Calculated properties

With r2SCAN, we obtain for MgCd₄SeTe₄ in I4̄m2 an E_form of -0.70 eV per atom.